Simulation summary

*CoCl → *Co + *Cl on the mixed Co/Si-terminated CoSi(100) surface
functional: harmonic transition-state theory on RPBE//rev-vdW-DF2
log10 of the forward rate constant in s⁻¹ (200 °C): 4.9
log10 of the forward rate constant in s⁻¹ (300 °C): 6.3
log10 of the forward rate constant in s⁻¹ (400 °C): 7.2
log10 of the backward rate constant in s⁻¹ (300 °C, per site at unit coverages): 12.5

the reaction cyclo[C(CH2CH3)CH2CH2CHCHCH]* → cyclo[C(CH2CH3)CH2CHCHCHCH]* + H* on Ru(10-11)
functional: harmonic transition-state theory on RPBE//rev-vdW-DF2
log10 of the forward rate constant in s⁻¹ (200 °C): 12.1
log10 of the forward rate constant in s⁻¹ (300 °C): 12.3
log10 of the forward rate constant in s⁻¹ (400 °C): 12.4
log10 of the backward rate constant in s⁻¹ (300 °C, per site at unit coverages): 8.4
log10 of the reaction probability per collision from the gas (300 °C): 0.0

CCHCHCCHCC(ads) → CCHCHC(ads) + CHCC(ads) on Mo(110)
functional: harmonic transition-state theory on RPBE//rev-vdW-DF2
log10 of the forward rate constant in s⁻¹ (200 °C): 2.1
log10 of the forward rate constant in s⁻¹ (300 °C): 4.1
log10 of the forward rate constant in s⁻¹ (400 °C): 5.5
log10 of the backward rate constant in s⁻¹ (300 °C, per site at unit coverages): 1.7

reaction Rh(acac)(CO)2* + O* → Rh(CH3C(O)CHC(CH2)O)(CO)2* + OH* on Rh(111) precovered with 7.6 O per nm², 1.57 nm² cell, acac: acetylacetonate
functional: harmonic transition-state theory on rev-vdW-DF2
remark: this method missed its lab check on clean surfaces' barriers; the layer rearranges into a higher form than its reference, and a lower one may exist; the search may have missed a lower arrangement of the layer; may be too fast, as any rise to the separated fragments isn't counted
log10 of the forward rate constant in s⁻¹ (200 °C, per site at unit coverages): 3.9
log10 of the forward rate constant in s⁻¹ (300 °C, per site at unit coverages): 5.4
log10 of the forward rate constant in s⁻¹ (400 °C, per site at unit coverages): 6.4

reaction N2* → 2 N* on Mo/N-terminated β-Mo2N(001)
functional: harmonic transition-state theory on optB88-vdW//rev-vdW-DF2
remark: the same calculation in rev-vdW-DF2 missed its lab check on barriers; the barrier may be too low, as DFT didn't follow the whole path
log10 of the forward rate constant in s⁻¹ (200 °C): -1.2
log10 of the forward rate constant in s⁻¹ (300 °C): 1.4
log10 of the forward rate constant in s⁻¹ (400 °C): 3.2
log10 of the backward rate constant in s⁻¹ (300 °C, per site at unit coverages): -9.9
log10 of the reaction probability per collision from the gas (300 °C): -3.7

cleavage of bromine from surface-bound SiBr2I2, with SiBrI2 and Br both staying adsorbed, on tetragonal WSi2(112) terminated by silicon
functional: harmonic transition-state theory on r2SCAN+rVV10//rev-vdW-DF2
remark: the same calculation in rev-vdW-DF2 missed its lab check on barriers; an adsorbate has partly split; a pose with a barely broken bond is lower
log10 of the forward rate constant in s⁻¹ (200 °C): 10.0
log10 of the forward rate constant in s⁻¹ (300 °C): 10.4
log10 of the forward rate constant in s⁻¹ (400 °C): 10.7

AlBr2_ads → AlBr_ads + Br_ads on aluminum-terminated Al3Ta(110)
functional: harmonic transition-state theory on rev-vdW-DF2
remark: this method missed its lab check on barriers
log10 of the forward rate constant in s⁻¹ (200 °C): 5.9
log10 of the forward rate constant in s⁻¹ (300 °C): 7.0
log10 of the forward rate constant in s⁻¹ (400 °C): 7.8

reaction Al(CH3)3* → Al(CH3)2* + CH3* on Al/Ni-terminated NiAl(110) precovered with 8.5 CO per nm², 0.94 nm² cell
functional: harmonic transition-state theory on optB88-vdW//rev-vdW-DF2
remark: the same calculation in rev-vdW-DF2 missed its lab check on clean surfaces' barriers; it may split as it lands; the barrier may be far too high, as the top wasn't joined to the reactant; no saddle, as the path falls straight to the products
log10 of the forward rate constant in s⁻¹ (200 °C): 7.0
log10 of the forward rate constant in s⁻¹ (300 °C): 7.6
log10 of the forward rate constant in s⁻¹ (400 °C): 7.9

dissociation of adsorbed CH into adsorbed C and H atoms on the Hf/N-terminated HfN(100) surface
functional: harmonic transition-state theory on RPBE//rev-vdW-DF2
remark: the program warned about an electronic state
log10 of the forward rate constant in s⁻¹ (200 °C): 1.8
log10 of the forward rate constant in s⁻¹ (300 °C): 3.9
log10 of the forward rate constant in s⁻¹ (400 °C): 5.4
log10 of the backward rate constant in s⁻¹ (300 °C, per site at unit coverages): 3.0

reaction cyclo[CCHCHCHCH]* → cyclo[CCCHCHCH]* + H* on Ni/Si-terminated NiSi(111) precovered with 13.0 Si per nm², 1.16 nm² cell
functional: harmonic transition-state theory on r2SCAN+rVV10//rev-vdW-DF2
remark: the same calculation in rev-vdW-DF2 missed its lab check on clean surfaces' barriers
log10 of the forward rate constant in s⁻¹ (200 °C): 1.6
log10 of the forward rate constant in s⁻¹ (300 °C): 3.6
log10 of the forward rate constant in s⁻¹ (400 °C): 5.1
log10 of the backward rate constant in s⁻¹ (300 °C, per site at unit coverages): -2.0

the reaction Al(C2H5)F2* → AlF2* + C2H5* on Al-terminated RuAl(100)
functional: harmonic transition-state theory on RPBE//rev-vdW-DF2
log10 of the forward rate constant in s⁻¹ (200 °C): 0.1
log10 of the forward rate constant in s⁻¹ (300 °C): 2.4
log10 of the forward rate constant in s⁻¹ (400 °C): 4.0
log10 of the backward rate constant in s⁻¹ (300 °C, per site at unit coverages): 8.2
log10 of the reaction probability per collision from the gas (300 °C): -1.5

reaction Ti(Cp)* → Ti(cyclo[CCHCHCHCH])* + H* on Si/Ti-terminated C54-TiSi2(131) (axes a < b < c)
functional: harmonic transition-state theory on optB88-vdW//rev-vdW-DF2
remark: the same calculation in rev-vdW-DF2 missed its lab check on barriers
log10 of the forward rate constant in s⁻¹ (200 °C): 3.8
log10 of the forward rate constant in s⁻¹ (300 °C): 5.4
log10 of the forward rate constant in s⁻¹ (400 °C): 6.5
log10 of the backward rate constant in s⁻¹ (300 °C, per site at unit coverages): 8.5

dissociation of Ta(CH3O)3(NH)* into Ta(CH3O)3N* and H* on N-terminated ε-TaN(10-11)
functional: harmonic transition-state theory on optB88-vdW//rev-vdW-DF2
remark: the same calculation in rev-vdW-DF2 missed its lab check on barriers
log10 of the forward rate constant in s⁻¹ (200 °C): 6.7
log10 of the forward rate constant in s⁻¹ (300 °C): 7.9
log10 of the forward rate constant in s⁻¹ (400 °C): 8.7
log10 of the backward rate constant in s⁻¹ (300 °C, per site at unit coverages): -2.0

the reaction Ir(CO)3* + AlH3Cl* → IrH(CO)3* + AlH2Cl* on Al/Ir-terminated IrAl(110)
functional: harmonic transition-state theory on rev-vdW-DF2
remark: this method missed its lab check on barriers; a bond is so stretched that an adsorbate may be little more than its pieces
log10 of the forward rate constant in s⁻¹ (200 °C, per site at unit coverages): 4.8
log10 of the forward rate constant in s⁻¹ (300 °C, per site at unit coverages): 6.2
log10 of the forward rate constant in s⁻¹ (400 °C, per site at unit coverages): 7.2
log10 of the backward rate constant in s⁻¹ (300 °C, per site at unit coverages): 5.1

SiH3Cl* → SiH2Cl* + H* on Co/Si-terminated CoSi2(110)
functional: harmonic transition-state theory on RPBE//rev-vdW-DF2
remark: it probably has a faster way to split; the saddle is mainly another motion than the bond's breaking; the reactant is unbound in this method, so this means little
log10 of the forward rate constant in s⁻¹ (200 °C): 11.7
log10 of the forward rate constant in s⁻¹ (300 °C): 11.7
log10 of the forward rate constant in s⁻¹ (400 °C): 11.8

Nb(CH3O)3(a) → Nb(CH3O)2(a) + CH3O(a) at the Si-terminated NbSi2(10-12) surface
functional: harmonic transition-state theory on optB88-vdW//rev-vdW-DF2
remark: the same calculation in rev-vdW-DF2 missed its lab check on barriers; the surface itself rearranges
log10 of the forward rate constant in s⁻¹ (200 °C): 10.8
log10 of the forward rate constant in s⁻¹ (300 °C): 11.2
log10 of the forward rate constant in s⁻¹ (400 °C): 11.4
log10 of the backward rate constant in s⁻¹ (300 °C, per site at unit coverages): 6.9